1. HfMgF$_6$ (Fm$\bar{3}$m): DFT-PBEsol polycrystalline Poisson's ratio ν (Hill average) 0.291, aggregate compressional wave velocity V$_P$ 5.576 km s⁻¹, polycrystalline transverse sound velocity 3.029 km s⁻¹, Debye temperature (elastic) 401.3 K
2. AlIr$_7$ (Fm$\bar{3}$m): optB86b-vdW polycrystalline Poisson's ratio ν (Hill average) 0.253, aggregate compressional wave velocity V$_P$ 5.459 km s⁻¹, polycrystalline transverse sound velocity 3.139 km s⁻¹, Debye temperature (elastic) 427.8 K
3. Sn$_2$Sc$_6$O (Fm$\bar{3}$m): DFT-PBEsol polycrystalline Poisson's ratio ν (Hill average) 0.322, aggregate compressional wave velocity V$_P$ 5.204 km s⁻¹, polycrystalline transverse sound velocity 2.669 km s⁻¹, Debye temperature (elastic) 331.7 K
4. GaRhFeZr (F$\bar{4}$3m): HSEsol polycrystalline Poisson's ratio ν (Hill average) 0.254, aggregate compressional wave velocity V$_P$ 6.304 km s⁻¹, polycrystalline transverse sound velocity 3.623 km s⁻¹, Debye temperature (elastic) 495.3 K
5. Ga$_2$MgSe$_4$ (Fd$\bar{3}$m): DFT-PBEsol polycrystalline Poisson's ratio ν (Hill average) 0.353
6. Pt$_7$Co (Fm$\bar{3}$m): SOGGA polycrystalline Poisson's ratio ν (Hill average) 0.349, aggregate compressional wave velocity V$_P$ 4.526 km s⁻¹, polycrystalline transverse sound velocity 2.181 km s⁻¹, Debye temperature (elastic) 299.9 K
7. CuCo$_2$Mn$_2$Zr (Imm2): DFT-PBEsol (remark: not the ground state) polycrystalline Poisson's ratio ν (Hill average) 0.321, aggregate compressional wave velocity V$_P$ 5.821 km s⁻¹, polycrystalline transverse sound velocity 2.990 km s⁻¹, Debye temperature (elastic) 430.9 K
8. ZnAu$_4$La (F$\bar{4}$3m): DFT-PBEsol (remark: doubtful: two programs disagree under PBEsol) polycrystalline Poisson's ratio ν (Hill average) 0.458, polycrystalline transverse sound velocity 0.865 km s⁻¹, Debye temperature (elastic) 108.4 K